DFT results

According to r2SCAN, tetragonal intermetallic CuAu6In (P4/mmm, tetragonal) has a reflectivity (450 nm) of 51 %, a reflectivity (550 nm) of 51 %, a reflectivity (633 nm) of 79 % and a reflectivity (650 nm) of 84 %.